Relaxed structures from a DFT study of these cases:
- N on Si's site with added H near the interface of Si4O5N2 on Si(001)
- N on Si's site near the interface of Si4O5N2 on Si(001)

They can include metastable forms and reference structures, such as a clean host or a free molecule. Learned potentials proposed many of the starting structures, and made any amorphous part.

A periodic cell (H7N23O54Si153, charge +1, net moment 1 μB), relaxed in r2SCAN:
237
Lattice="11.5491 0 0 0 11.5491 0 -0.5436 -0.5228 28.8671" pbc="T T T"
O 10.913 7.281 0.169
O 0.398 11.321 0.307
O 3.307 11.3 0.335
Si 10.304 11.396 0.503
Si 9.303 3.821 0.589
O 5.153 6.004 0.597
Si 4.95 11.232 0.626
Si 2.198 3.535 0.654
Si 4.576 7.516 0.654
Si 5.197 3.262 0.828
Si 9.468 7.431 1.006
Si 2.275 7.565 1.014
Si 1.847 11.324 1.125
Si 9.567 1.749 1.838
O 5.552 8.048 1.849
Si 5.472 5.215 2.039
Si 1.793 5.504 2.022
Si 9.554 9.559 1.971
Si 5.488 1.433 2.14
Si 1.839 1.799 2.238
Si 9.379 5.503 2.239
Si 5.536 9.641 2.289
Si 1.82 9.395 2.383
Si 7.578 1.672 3.286
Si 11.368 1.805 3.44
Si 11.407 5.534 3.432
Si 7.387 5.58 3.424
Si 7.616 9.625 3.398
Si 3.648 5.537 3.505
Si 11.342 9.426 3.522
Si 3.699 1.688 3.635
Si 3.69 9.539 3.743
Si 7.506 3.618 4.728
Si 7.495 7.588 4.714
Si 11.359 7.475 4.822
Si 11.39 11.388 4.833
Si 3.698 3.657 4.907
Si 11.369 3.672 4.855
Si 3.698 7.487 4.878
Si 7.564 11.43 4.858
Si 3.643 11.412 5.066
Si 9.406 7.515 6.139
Si 1.74 3.629 6.214
Si 5.649 3.619 6.192
Si 9.413 3.688 6.171
Si 1.742 7.496 6.196
Si 5.634 7.518 6.194
Si 9.478 11.424 6.206
Si 5.623 11.35 6.284
Si 1.714 11.35 6.327
Si 5.664 5.577 7.527
Si 9.444 9.462 7.51
Si 1.715 1.747 7.613
Si 5.632 1.734 7.592
Si 9.453 1.782 7.577
Si 1.727 5.579 7.552
Si 9.418 5.625 7.551
Si 1.756 9.366 7.648
Si 5.583 9.381 7.65
Si 3.696 5.474 8.8
Si 3.679 1.747 8.89
Si 7.536 1.759 8.949
Si 7.522 5.627 8.949
Si 11.362 5.63 8.925
Si 7.548 9.493 8.918
Si 11.347 9.493 8.91
Si 11.362 1.782 8.964
Si 3.663 9.381 9.111
Si -0.178 -0.151 10.321
Si 7.52 -0.153 10.328
Si 3.659 -0.124 10.292
Si 3.682 3.647 10.255
Si -0.177 3.705 10.296
Si 7.518 3.687 10.277
Si -0.101 7.601 10.255
Si 7.461 7.593 10.268
N 3.669 8.309 10.79
H 3.648 9.161 11.37
Si 1.775 3.681 11.624
Si 5.587 3.692 11.617
Si 9.433 3.662 11.616
Si 9.466 7.623 11.62
Si 1.917 7.681 11.603
Si 5.407 7.73 11.568
Si 1.758 -0.126 11.698
Si 5.565 -0.128 11.675
Si 9.451 -0.135 11.688
Si 9.469 5.642 12.826
Si 5.447 5.734 12.782
Si 1.835 5.655 12.889
Si 5.557 1.789 13.032
Si 1.745 1.798 13.071
Si 9.437 1.786 13.056
Si 1.785 9.519 13.118
Si 9.441 9.512 13.07
Si 5.611 9.556 13.135
Si 7.468 5.859 13.971
Si -0.182 5.523 14.182
Si 3.69 5.701 14.332
Si -0.189 1.744 14.436
Si 3.669 1.842 14.449
Si 7.477 1.772 14.385
Si -0.179 9.452 14.417
Si 7.56 9.657 14.523
Si 3.705 9.5 14.552
Si 7.291 3.935 15.239
Si -0.127 7.396 15.529
Si 7.513 7.577 15.58
Si -0.19 -0.193 15.816
Si 3.726 -0.064 15.833
Si -0.257 3.676 15.784
Si 3.601 3.834 15.76
Si 3.726 7.51 15.888
Si 7.616 0.028 16.058
Si 9.053 3.912 16.697
Si 5.614 4.483 16.8
Si 9.476 7.108 16.767
Si 1.675 6.911 16.94
Si 1.738 0.202 17.04
H 1.718 1.7 17.04
Si 5.773 6.833 16.955
Si 1.689 4.404 17.07
Si 5.576 -0.016 17.314
N 9.283 5.456 17.401
Si 9.672 -0.007 17.487
O 8.29 2.785 17.7
O 1.357 7.879 18.232
O 5.368 10.135 18.209
O 6.058 3.982 18.333
N 5.644 1.379 18.411
N 9.759 7.66 18.401
O 10.23 1.152 18.538
O 1.96 3.724 18.544
O 6.289 7.001 18.504
O 9.461 10.259 18.456
Si 6.912 2.617 18.578
Si 9.699 6.031 18.942
Si 1.845 -0.033 19.377
O 11.136 5.477 19.448
Si 9.378 8.959 19.42
N 3.564 -0.078 19.606
O 3.414 8.691 19.55
Si 4.429 9.962 19.553
Si 1.806 8.399 19.695
Si 4.539 1.353 19.784
Si 7.137 7.076 19.892
Si 10.866 1.344 20.044
N 1.044 1.505 19.955
Si 1.918 3.058 20.032
N 7.795 8.679 20.019
O 7.445 2.31 20.064
N 8.487 5.939 20.119
N 1.188 10.013 20.066
N 3.481 2.548 20.568
O 1.359 7.122 20.678
O 7.562 -0.295 20.806
Si 0.443 5.724 20.816
O 10.371 9.042 20.752
O 5.408 9.725 20.816
O 10.598 0.01 20.907
O 10.159 2.527 20.902
H 6.136 6.84 20.932
O 1.322 4.316 20.967
Si 7.013 9.756 21.08
Si 7.064 1.201 21.214
Si -0.109 10.211 21.188
N 5.383 1.198 21.323
Si 9.015 5.661 21.73
N 10.75 5.884 22.028
H 2.925 0.531 22.078
Si 3.894 1.63 22.073
O 8.624 4.172 22.222
Si 9.259 2.692 22.269
O 8.001 1.673 22.44
O 8.098 6.712 22.55
O 7.309 9.28 22.613
O 0.525 10.382 22.678
Si 7.227 7.823 23.326
O 5.641 7.427 23.372
O 3.965 2.048 23.648
O 10.173 2.456 23.57
H 1.237 4.705 23.748
Si 10.961 6.163 23.722
O 10.804 7.746 24.079
Si 1.005 10.896 24.17
H 7.071 4.379 24.337
N 0.857 5.454 24.314
O 3.227 8.087 24.341
O 2.515 -0.061 24.36
O 9.643 5.536 24.454
O 0.054 0.562 24.638
Si 4.706 7.506 24.692
Si 3.586 1.039 24.913
Si 10.481 1.673 24.948
N 7.836 7.747 24.927
N 0.88 9.488 25.132
N 7.109 4.947 25.173
Si 8.384 6.082 25.32
O 4.913 0.263 25.426
O 4.6 6.021 25.377
Si 10.908 8.756 25.352
O 9.79 9.916 25.44
Si 2.196 8.499 25.546
O 9.202 0.922 25.603
N 5.378 8.611 25.829
O 10.987 2.788 25.99
Si 1.347 5.543 25.97
Si 7.059 8.826 26.044
N 7.272 10.547 26.031
O 3.032 1.95 26.131
Si 5.733 5.138 26.17
O 1.804 7.073 26.217
Si 8.898 11.016 26.246
O 2.478 4.467 26.407
Si 5.931 -0.088 26.657
O 10.881 7.914 26.729
O 2.957 9.371 26.664
N 5.1 3.666 26.804
N 8.87 6.149 26.947
Si 3.404 3.28 27.016
N 0.005 5.25 27.019
Si 4.452 9.091 27.177
O 6.491 1.289 27.307
Si -0.398 3.612 27.361
O 6.292 6.024 27.425
Si 10.459 6.508 27.429
O 7.454 8.374 27.562
O 9.225 11.012 27.843
Si 6.083 2.742 27.933
Si 7.626 6.787 27.95
N 5.099 10.53 27.887
O 0.724 2.817 28.203
O 4.377 7.881 28.232
O 9.899 3.586 28.354
O 7.437 3.424 28.5
H 1.209 7.293 28.529
N 3.192 2.966 28.735

A periodic cell (H7N23O54Si153, charge +1, net moment 1 μB), relaxed in r2SCAN:
237
Lattice="11.5491 0 0 0 11.5491 0 -0.5436 -0.5228 28.8671" pbc="T T T"
O 10.91 7.305 0.17
O 0.387 11.386 0.32
O 3.295 11.354 0.331
Si 10.293 11.454 0.513
Si 2.188 3.578 0.647
Si 9.295 3.871 0.568
O 5.137 6.045 0.597
Si 4.938 11.274 0.622
Si 4.565 7.558 0.653
Si 5.185 3.302 0.82
Si 9.465 7.469 1.004
Si 2.264 7.614 1.009
Si 1.841 11.382 1.131
Si 9.56 1.839 1.837
O 5.534 8.09 1.853
Si 5.459 5.254 2.037
Si 1.785 5.551 2.017
Si 9.545 9.602 1.964
Si 5.471 1.484 2.14
Si 1.834 1.862 2.24
Si 9.372 5.54 2.235
Si 5.522 9.685 2.285
Si 1.812 9.445 2.379
Si 7.559 1.78 3.27
Si 11.363 1.915 3.437
Si 7.376 5.633 3.414
Si 11.4 5.588 3.431
Si 7.603 9.682 3.387
Si 3.637 5.589 3.508
Si 11.334 9.486 3.518
Si 3.688 1.767 3.642
Si 3.678 9.594 3.742
Si 7.474 7.633 4.703
Si 11.353 -0.064 4.779
Si 7.569 -0.02 4.794
Si 7.449 3.706 4.769
Si 11.351 7.523 4.816
Si 3.682 3.731 4.939
Si 11.398 3.764 4.905
Si 3.688 7.54 4.878
Si 3.629 -0.067 5.045
Si 9.395 3.704 6.149
Si 9.389 7.544 6.118
Si 1.658 -0.057 6.246
Si 5.652 -0.058 6.193
Si 9.455 -0.074 6.171
Si 1.731 7.566 6.199
Si 5.62 7.589 6.2
Si 1.774 3.777 6.322
Si 5.586 3.767 6.289
Si 9.371 5.627 7.505
Si 1.701 9.515 7.511
Si 5.613 9.542 7.508
Si 9.39 9.5 7.468
Si 1.724 1.825 7.624
Si 5.619 1.812 7.591
Si 9.445 1.804 7.572
Si 5.557 5.738 7.683
Si 1.8 5.752 7.715
Si 11.319 9.555 8.829
Si 3.657 9.657 8.768
Si 3.683 1.811 8.915
Si 7.527 1.761 8.942
Si 7.518 5.619 8.948
Si 11.306 5.577 8.875
Si 7.502 9.499 8.895
Si 11.361 1.782 8.959
Si 3.683 5.852 9.263
Si 11.073 7.591 10.035
Si 7.387 7.57 10.241
Si -0.181 -0.162 10.317
Si 7.514 -0.165 10.313
Si 3.671 -0.12 10.269
Si -0.184 3.682 10.313
Si 3.694 3.708 10.299
Si 7.51 3.671 10.284
N 3.721 7.128 10.637
H 1.007 7.598 10.759
Si 5.329 7.468 11.5
Si 1.776 3.575 11.641
Si 9.425 3.619 11.622
Si 9.342 7.597 11.635
Si 5.558 -0.204 11.654
Si 9.446 -0.168 11.675
Si 5.605 3.621 11.661
Si 2.326 7.374 11.709
Si 1.785 11.331 11.661
Si 9.487 5.594 12.829
Si 5.56 5.623 12.874
Si 5.571 1.693 13.033
Si 1.798 5.474 12.986
Si 1.938 9.39 13.02
Si 5.552 9.413 13.017
Si 1.747 1.682 13.071
Si 9.444 1.735 13.062
Si 9.456 9.477 13.061
Si 7.542 5.762 14.056
Si -0.204 5.427 14.236
Si 3.729 5.614 14.347
Si -0.094 9.333 14.318
Si -0.181 1.66 14.442
Si 7.485 1.691 14.389
Si 3.68 1.769 14.445
Si 7.53 9.563 14.459
Si 3.754 9.437 14.554
Si 7.332 3.832 15.283
Si -0.112 7.332 15.529
Si 7.534 7.526 15.6
Si 3.753 -0.127 15.837
Si -0.256 3.581 15.821
Si 3.619 3.752 15.778
Si -0.146 11.234 15.767
Si 3.742 7.438 15.884
Si 7.62 -0.066 16.035
Si 9.073 3.832 16.746
Si 5.635 4.412 16.809
Si 9.495 7.059 16.783
Si 1.691 6.85 16.939
Si 1.754 0.125 17.029
H 1.717 1.625 17.016
Si 5.786 6.767 16.958
Si 1.702 4.34 17.073
Si 5.597 -0.075 17.324
Si 9.704 -0.105 17.449
N 9.297 5.4 17.409
O 8.318 2.722 17.769
O 1.372 7.819 18.231
O 5.373 10.074 18.212
O 6.065 3.923 18.348
N 5.665 1.313 18.432
N 9.784 7.601 18.417
O 9.477 10.19 18.448
O 10.274 1.067 18.486
O 6.288 6.943 18.51
Si 6.92 2.564 18.609
O 1.968 3.675 18.553
Si 9.704 5.973 18.954
Si 1.852 -0.089 19.372
Si 9.393 8.902 19.428
O 11.135 5.407 19.464
N 3.57 -0.134 19.611
O 3.42 8.635 19.558
Si 4.434 9.906 19.557
Si 1.811 8.343 19.696
Si 4.548 1.292 19.798
N 1.049 1.451 19.946
Si 7.139 7.032 19.895
Si 10.869 1.286 20.01
Si 1.922 3.005 20.038
N 7.802 8.634 20.012
O 7.422 2.289 20.11
N 8.486 5.895 20.126
N 1.192 9.958 20.065
N 3.488 2.496 20.568
O 1.361 7.067 20.678
O 7.563 -0.329 20.793
Si 0.444 5.67 20.826
O 10.377 8.994 20.766
O 5.417 9.674 20.816
O 10.593 -0.042 20.879
O 10.146 2.468 20.863
H 6.139 6.806 20.938
O 1.322 4.26 20.978
Si 7.023 9.718 21.069
Si 7.061 1.156 21.238
Si -0.104 10.171 21.186
N 5.379 1.138 21.347
Si 9.014 5.625 21.739
N 10.748 5.858 22.034
H 2.918 0.498 22.092
Si 3.89 1.594 22.079
Si 9.269 2.647 22.247
O 8.635 4.129 22.216
O 8.018 1.62 22.453
O 8.091 6.673 22.561
O 7.333 9.257 22.602
O 0.531 10.383 22.673
Si 7.233 7.807 23.324
O 5.642 7.434 23.371
O 10.203 2.435 23.539
O 3.952 2.046 23.644
Si 10.956 6.168 23.724
H 1.238 4.72 23.755
O 10.79 7.754 24.074
Si 1.01 10.896 24.167
N 0.859 5.475 24.313
O 3.228 8.105 24.339
O 2.521 -0.065 24.37
H 7.075 4.377 24.353
O 9.643 5.536 24.463
O 0.065 0.562 24.644
Si 4.708 7.526 24.691
Si 3.583 1.045 24.918
Si 10.495 1.679 24.936
N 7.837 7.754 24.926
N 0.877 9.49 25.126
N 7.107 4.96 25.177
Si 8.384 6.09 25.326
Si 10.903 8.764 25.347
O 4.92 0.284 25.425
O 4.598 6.043 25.38
Si 2.197 8.513 25.546
O 9.79 9.929 25.451
O 9.211 0.94 25.596
N 5.38 8.636 25.824
O 10.996 2.809 25.968
Si 1.347 5.563 25.968
Si 7.063 8.846 26.036
N 7.275 10.57 26.032
O 3.03 1.961 26.133
Si 5.729 5.159 26.171
O 1.813 7.089 26.223
Si 8.902 11.039 26.249
O 2.472 4.479 26.392
Si 5.936 -0.062 26.659
O 10.882 7.925 26.725
O 2.958 9.394 26.659
N 5.093 3.686 26.796
Si 3.399 3.299 27.008
N 0.005 5.27 27.016
N 8.868 6.165 26.952
Si 4.454 9.121 27.173
O 6.494 1.316 27.31
Si -0.402 3.631 27.344
O 6.288 6.048 27.424
Si 10.457 6.523 27.431
O 7.456 8.397 27.556
O 9.219 -0.493 27.849
Si 6.076 2.771 27.929
Si 7.622 6.81 27.949
N 5.095 10.561 27.886
O 0.708 2.839 28.202
O 4.382 7.914 28.23
O 9.88 3.613 28.317
O 7.42 3.472 28.493
H 1.196 7.34 28.525
N 3.181 3.004 28.727

A periodic cell (H7N23O54Si153, charge +1, net moment 1 μB), relaxed in r2SCAN:
237
Lattice="11.5491 0 0 0 11.5491 0 -0.5436 -0.5228 28.8671" pbc="T T T"
O 10.892 7.265 0.173
O 0.365 11.308 0.342
O 3.282 11.278 0.353
Si 10.266 11.38 0.514
Si 9.284 3.81 0.593
O 5.139 5.984 0.607
Si 4.93 11.219 0.628
Si 2.189 3.519 0.656
Si 4.566 7.498 0.653
Si 5.186 3.247 0.827
Si 9.445 7.408 1.005
Si 2.263 7.545 1.022
Si 1.822 11.307 1.141
Si 9.525 1.736 1.846
O 5.554 8.039 1.834
Si 1.779 5.485 2.041
Si 9.52 9.53 1.986
Si 5.471 1.419 2.144
Si 5.456 5.198 2.052
Si 1.818 1.789 2.254
Si 9.352 5.487 2.253
Si 5.515 9.619 2.307
Si 1.796 9.368 2.4
Si 7.542 1.674 3.315
Si 11.332 1.77 3.429
Si 11.385 5.507 3.439
Si 7.364 5.566 3.447
Si 7.587 9.602 3.424
Si 3.632 5.51 3.521
Si 11.312 9.396 3.529
Si 3.687 1.667 3.638
Si 3.665 9.507 3.758
Si 7.428 3.623 4.785
Si 11.312 3.627 4.841
Si 11.346 7.445 4.841
Si 7.455 7.563 4.753
Si 11.388 11.354 4.841
Si 3.673 3.628 4.92
Si 3.68 7.457 4.906
Si 7.562 11.418 4.865
Si 3.647 11.388 5.073
Si 9.384 7.493 6.148
Si 1.688 3.541 6.168
Si 9.364 3.656 6.172
Si 1.724 7.449 6.226
Si 9.476 11.399 6.212
Si 5.569 3.673 6.292
Si 5.595 7.514 6.255
Si 1.715 11.286 6.332
Si 5.635 11.353 6.282
Si 1.624 5.457 7.484
Si 9.318 5.59 7.541
Si 9.476 9.438 7.52
Si 1.708 1.686 7.606
Si 5.617 1.725 7.604
Si 9.442 1.754 7.582
Si 5.479 5.631 7.688
Si 1.838 9.324 7.686
Si 5.599 9.413 7.661
Si 3.667 1.648 8.893
Si 11.277 5.559 8.865
Si -0.151 9.438 8.898
Si 7.577 9.486 8.915
Si 11.356 1.728 8.959
Si 7.527 1.752 8.954
Si 3.405 5.465 8.979
Si 7.447 5.649 8.979
Si 3.755 9.336 9.209
Si 3.639 3.523 10.247
Si 0.074 7.5 10.172
Si 3.672 -0.18 10.334
Si 7.533 -0.16 10.329
Si -0.18 3.656 10.279
Si 7.503 3.687 10.276
Si 7.529 7.612 10.303
Si -0.16 11.344 10.314
N 3.875 8.139 10.554
Si 2.503 6.962 10.68
Si 5.387 7.825 11.498
Si 1.763 3.589 11.639
Si 5.559 3.717 11.598
Si 9.433 3.655 11.603
Si 9.607 7.613 11.578
Si 1.765 -0.161 11.705
Si 5.581 -0.103 11.687
Si 9.471 -0.149 11.679
H 1.817 8.316 12.48
Si 1.944 5.653 12.721
Si 5.484 5.803 12.714
Si 9.521 5.646 12.798
Si 5.567 1.823 13.02
Si 9.449 1.778 13.041
Si 1.735 1.744 13.084
Si 9.497 9.498 13.057
Si 5.617 9.579 13.119
Si 1.827 9.609 13.23
Si 7.5 5.874 13.923
Si -0.083 5.568 14.087
Si 3.725 5.732 14.268
Si -0.19 1.753 14.444
Si 7.488 1.782 14.372
Si 3.677 1.857 14.44
Si -0.161 9.503 14.462
Si 7.584 9.659 14.483
Si 3.757 9.544 14.588
Si 7.323 3.953 15.203
Si -0.088 7.405 15.498
Si 7.544 7.584 15.545
Si -0.214 3.726 15.73
Si 3.622 3.871 15.716
Si -0.196 -0.156 15.849
Si 3.751 -0.026 15.85
Si 3.752 7.522 15.861
Si 7.632 0.031 16.037
Si 9.08 3.932 16.668
Si 9.506 7.115 16.738
Si 5.645 4.499 16.764
Si 5.802 6.845 16.923
Si 1.704 6.928 16.923
Si 1.752 0.237 17.041
H 1.732 1.735 17.047
Si 1.718 4.427 17.05
Si 5.598 0.004 17.312
N 9.3 5.47 17.385
Si 9.674 0.026 17.5
O 8.318 2.806 17.677
O 1.378 7.895 18.217
O 5.389 10.154 18.207
O 6.084 3.996 18.3
N 5.67 1.397 18.408
N 9.771 7.679 18.376
O 1.979 3.741 18.527
O 6.311 7.017 18.476
O 9.463 10.283 18.459
O 10.225 1.178 18.56
Si 6.941 2.636 18.559
Si 9.71 6.05 18.923
Si 1.86 -0.011 19.371
O 11.144 5.497 19.438
Si 9.387 8.972 19.404
O 3.428 8.711 19.543
Si 4.444 9.982 19.546
N 3.581 -0.057 19.599
Si 1.82 8.418 19.68
Si 4.558 1.374 19.773
Si 7.146 7.091 19.869
N 1.057 1.526 19.954
O 7.471 2.325 20.049
Si 1.933 3.08 20.018
N 7.806 8.692 20.01
Si 10.881 1.363 20.055
N 8.498 5.957 20.102
N 1.202 10.032 20.057
N 3.495 2.566 20.56
O 1.365 7.144 20.667
O 10.383 9.053 20.736
O 7.576 -0.283 20.805
Si 0.452 5.744 20.804
O 5.419 9.741 20.811
O 10.617 0.026 20.916
O 10.181 2.545 20.92
H 6.141 6.852 20.906
O 1.335 4.339 20.952
Si 7.024 9.767 21.073
Si 7.079 1.217 21.199
Si -0.098 10.219 21.176
N 5.399 1.219 21.314
Si 9.02 5.675 21.713
N 10.756 5.895 22.02
H 2.941 0.538 22.067
Si 3.907 1.64 22.062
O 8.629 4.188 22.213
Si 9.264 2.708 22.272
O 8.007 1.688 22.433
O 8.098 6.719 22.54
O 7.311 9.284 22.607
O 0.528 10.37 22.675
Si 7.224 7.826 23.315
O 5.636 7.431 23.366
O 3.97 2.044 23.645
O 10.16 2.469 23.586
H 1.25 4.719 23.739
Si 10.957 6.16 23.717
O 10.798 7.741 24.087
Si 0.994 10.892 24.165
H 7.059 4.378 24.327
N 0.848 5.446 24.317
O 3.217 8.079 24.34
O 2.502 -0.06 24.354
O 9.637 5.532 24.447
O 0.036 0.555 24.631
Si 4.699 7.499 24.684
Si 3.578 1.035 24.905
N 7.826 7.741 24.921
Si 10.466 1.667 24.952
N 0.87 9.486 25.134
N 7.103 4.938 25.167
Si 8.376 6.077 25.311
O 4.896 0.251 25.432
O 4.593 6.01 25.365
Si 10.9 8.751 25.357
O 9.778 9.907 25.446
Si 2.184 8.492 25.543
O 9.188 0.913 25.608
N 5.367 8.598 25.83
O 10.97 2.772 26.006
Si 1.335 5.537 25.971
Si 7.048 8.814 26.042
N 7.257 10.536 26.036
O 3.02 1.947 26.123
Si 5.724 5.128 26.161
O 1.792 7.068 26.219
Si 8.884 11.006 26.249
O 2.469 4.465 26.416
Si 5.914 -0.102 26.661
O 10.871 7.909 26.737
O 2.946 9.363 26.663
N 5.09 3.657 26.802
N 8.859 6.14 26.941
Si 3.394 3.272 27.012
N -0.008 5.243 27.021
Si 4.438 9.075 27.177
O 6.473 1.274 27.314
Si -0.412 3.606 27.369
O 6.278 6.011 27.421
Si 10.445 6.5 27.43
O 7.441 8.361 27.561
O 9.21 10.997 27.847
Si 6.071 2.733 27.929
Si 7.612 6.772 27.944
N 5.082 10.512 27.894
O 0.713 2.811 28.208
O 4.353 7.86 28.227
O 9.894 3.585 28.375
O 7.428 3.413 28.491
H 1.191 7.272 28.539
N 3.182 2.95 28.735

A periodic cell (H7N23O54Si153, charge +1, net moment 1 μB), relaxed in r2SCAN:
237
Lattice="11.5491 0 0 0 11.5491 0 -0.5436 -0.5228 28.8671" pbc="T T T"
O 10.941 7.281 0.159
O 0.432 11.35 0.315
O 3.335 11.326 0.352
Si 10.337 11.421 0.512
Si 9.333 3.829 0.568
O 5.173 6.017 0.602
Si 4.98 11.257 0.627
Si 2.211 3.55 0.653
Si 4.605 7.532 0.657
Si 5.203 3.268 0.82
Si 9.503 7.442 1.002
Si 2.304 7.579 1.016
Si 1.876 11.349 1.135
O 5.593 8.071 1.839
Si 9.626 1.789 1.859
Si 5.501 5.221 2.036
Si 1.828 5.518 2.034
Si 9.593 9.576 1.968
Si 5.522 1.458 2.157
Si 9.428 5.504 2.226
Si 1.874 1.826 2.255
Si 5.574 9.658 2.294
Si 1.851 9.409 2.389
Si 7.629 1.715 3.276
Si 11.445 5.541 3.437
Si 7.434 5.581 3.404
Si 7.659 9.653 3.389
Si 11.428 1.846 3.481
Si 3.684 5.544 3.511
Si 11.375 9.457 3.526
Si 3.729 1.715 3.651
Si 3.72 9.557 3.744
Si 7.543 3.643 4.747
Si 7.56 7.598 4.673
Si 7.634 -0.074 4.83
Si 11.402 7.488 4.809
Si -0.091 3.717 4.917
Si 3.735 3.683 4.938
Si 3.746 7.5 4.878
Si 11.45 11.411 4.854
Si 3.683 11.429 5.071
Si 5.716 7.55 6.144
Si 9.453 7.523 6.126
Si 5.682 3.66 6.222
Si 9.467 3.688 6.168
Si 1.772 7.527 6.183
Si 5.7 11.429 6.225
Si 9.526 11.434 6.206
Si 1.831 3.722 6.328
Si 1.762 11.367 6.359
Si 5.725 5.635 7.519
Si 9.494 5.617 7.527
Si 5.706 9.467 7.515
Si 9.524 9.464 7.503
Si 1.761 1.772 7.643
Si 5.637 1.761 7.608
Si 9.483 1.784 7.58
Si 1.859 5.716 7.68
Si 1.845 9.361 7.657
Si 7.554 1.748 8.941
Si -0.149 5.645 8.946
Si 7.602 5.617 8.915
Si -0.139 9.457 8.926
Si 7.607 9.477 8.883
Si 3.696 1.744 8.954
Si -0.165 1.77 8.971
Si 3.889 5.952 8.98
Si 3.868 9.164 8.96
N 4.288 7.574 9.759
Si 7.524 7.563 10.231
Si -0.166 -0.176 10.315
Si 7.529 -0.178 10.302
Si -0.17 3.697 10.294
Si 7.52 3.679 10.259
Si 3.699 3.8 10.252
Si 11.284 7.578 10.305
Si 3.679 11.243 10.275
H 2.703 7.52 11.05
Si 5.396 7.59 11.217
Si 5.56 -0.177 11.645
Si 9.426 3.643 11.606
Si 1.77 3.68 11.633
Si 5.59 3.668 11.618
Si 9.38 7.603 11.643
Si 1.765 -0.21 11.685
Si 9.447 -0.164 11.673
Si 1.475 7.543 11.862
Si 5.385 5.74 12.699
Si 9.394 5.606 12.843
Si 5.483 9.417 12.945
Si 1.74 1.746 13.025
Si 5.539 1.742 12.997
Si 9.416 1.756 13.039
Si 1.617 5.54 13.042
Si 9.375 9.492 13.072
Si 1.682 9.486 13.156
Si 7.37 5.821 13.954
Si 11.21 5.406 14.301
Si 3.619 5.674 14.28
Si -0.208 1.707 14.419
Si 7.446 1.732 14.368
Si 3.649 1.798 14.422
Si 7.43 9.582 14.432
Si -0.265 9.44 14.452
Si 3.656 9.432 14.487
Si 7.242 3.894 15.227
Si -0.191 7.359 15.534
Si 7.46 7.54 15.559
Si 3.568 3.802 15.719
Si -0.244 -0.21 15.826
Si 3.702 -0.129 15.785
Si 11.215 3.584 15.847
Si 3.686 7.464 15.857
Si 7.552 -0.04 16.01
Si 8.992 3.865 16.71
Si 5.566 4.447 16.789
Si 9.42 7.076 16.768
Si 5.73 6.796 16.946
Si 1.632 6.874 16.916
Si 1.717 0.154 17.01
H 1.729 1.654 17.013
Si 1.654 4.361 17.051
Si 5.53 -0.058 17.296
N 9.225 5.418 17.401
Si 9.622 -0.035 17.483
O 8.222 2.736 17.697
O 1.33 7.842 18.215
O 5.325 10.098 18.199
O 5.994 3.942 18.326
N 5.597 1.332 18.404
N 9.712 7.624 18.403
O 9.427 10.224 18.449
O 10.161 1.12 18.549
O 1.952 3.696 18.528
O 6.253 6.969 18.497
Si 6.848 2.581 18.575
Si 9.653 5.995 18.938
Si 1.807 -0.067 19.35
O 11.092 5.438 19.44
Si 9.343 8.928 19.418
O 3.381 8.654 19.549
Si 4.393 9.927 19.547
N 3.522 -0.117 19.605
Si 1.772 8.365 19.675
Si 4.499 1.309 19.779
N 1.004 1.475 19.927
Si 7.098 7.05 19.886
Si 10.826 1.315 20.038
Si 1.886 3.026 20.012
N 7.759 8.653 20.016
N 1.149 9.979 20.041
O 7.383 2.297 20.067
N 8.447 5.91 20.123
N 3.446 2.514 20.558
O 1.324 7.089 20.661
O 7.528 -0.312 20.795
Si 0.41 5.691 20.798
O 10.338 9.017 20.751
O 5.376 9.698 20.81
O 10.576 -0.015 20.916
O 10.122 2.5 20.899
O 1.287 4.283 20.949
H 6.103 6.818 20.932
Si 6.981 9.737 21.07
Si 7.023 1.179 21.211
Si -0.132 10.182 21.177
N 5.341 1.158 21.323
Si 8.99 5.641 21.729
N 10.728 5.864 22.021
H 2.874 0.522 22.085
Si 3.857 1.609 22.065
O 8.599 4.155 22.232
Si 9.226 2.67 22.265
O 7.965 1.653 22.436
O 8.089 6.699 22.56
O 7.292 9.274 22.606
O 0.529 10.352 22.662
Si 7.224 7.82 23.324
O 5.64 7.419 23.38
O 3.947 2.038 23.639
O 10.146 2.442 23.565
H 1.262 4.738 23.72
Si 10.955 6.162 23.709
O 10.795 7.748 24.066
Si 1.011 10.88 24.148
H 7.071 4.39 24.342
N 0.859 5.463 24.3
O 3.235 8.096 24.347
O 2.519 -0.077 24.366
O 9.648 5.534 24.461
O 0.055 0.549 24.599
Si 4.712 7.515 24.7
Si 3.588 1.03 24.908
Si 10.496 1.666 24.933
N 7.839 7.753 24.926
N 0.884 9.482 25.124
N 7.113 4.956 25.178
Si 8.389 6.09 25.319
Si 10.912 8.752 25.341
O 4.924 0.266 25.419
O 4.604 6.035 25.399
Si 2.2 8.501 25.55
O 9.799 9.916 25.452
O 9.228 0.929 25.625
N 5.387 8.627 25.83
O 11.046 2.776 25.961
Si 1.356 5.544 25.953
Si 7.07 8.835 26.044
N 7.289 10.557 26.038
O 3.046 1.943 26.133
Si 5.742 5.151 26.179
O 1.819 7.07 26.218
Si 8.916 11.022 26.259
O 2.483 4.461 26.39
Si 5.945 -0.076 26.65
O 10.896 7.908 26.717
O 2.959 9.375 26.672
N 5.109 3.675 26.805
N 8.879 6.156 26.947
Si 3.414 3.282 27.005
N 0.015 5.247 27.003
Si 4.46 9.107 27.177
O 6.506 1.302 27.3
Si -0.382 3.606 27.333
O 6.307 6.03 27.437
Si 10.473 6.504 27.417
O 7.465 8.383 27.563
Si 6.091 2.749 27.931
N 5.11 10.547 27.885
O 9.245 11.023 27.857
Si 7.642 6.797 27.953
O 0.719 2.828 28.219
O 4.395 7.899 28.234
O 9.881 3.566 28.28
O 7.433 3.429 28.53
H 1.235 7.301 28.531
N 3.199 2.975 28.729
